* Y2PtTe2 in P-3m1: r2SCAN+rVV10 modulus of rigidity (G) 7 GPa, modulus of elasticity 18 GPa
* KY2ThSb2Te2 in #160: r2SCAN+rVV10 modulus of rigidity (G) 27 GPa, modulus of elasticity 68 GPa
* Ca2YTh3Sb6 in #162: DFT (r2SCAN) modulus of rigidity (G) 32 GPa, modulus of elasticity 81 GPa
* Sc3Zr5Ga2C5Br in R3m: DFT (r2SCAN) modulus of rigidity (G) 91 GPa, modulus of elasticity 221 GPa
* Rb2SrSb4O12 in #148: r2SCAN+rVV10 modulus of rigidity (G) 43 GPa, modulus of elasticity 112 GPa
* Fe13Ga3 in Amm2: DFT (r2SCAN) modulus of rigidity (G) 64 GPa, modulus of elasticity 168 GPa
* Cs5Y6CuSe12 in #189: r2SCAN+rVV10 modulus of rigidity (G) 19 GPa, modulus of elasticity 48 GPa
* Sc6Ta3C8Br in #164: DFT (r2SCAN) modulus of rigidity (G) 126 GPa, modulus of elasticity 307 GPa
* Hf4AlN2 in #63: DFT (r2SCAN) modulus of rigidity (G) 106 GPa, modulus of elasticity 267 GPa
* HgZnGa3As3Se2 in P1: DFT (r2SCAN) modulus of rigidity (G) 34 GPa, modulus of elasticity 86 GPa
* Ce3(PO4)4 in #2: r2SCAN+U modulus of rigidity (G) 37 GPa, modulus of elasticity 95 GPa
* NaInTe2 in #122: r2SCAN+rVV10 modulus of rigidity (G) 5 GPa, modulus of elasticity 14 GPa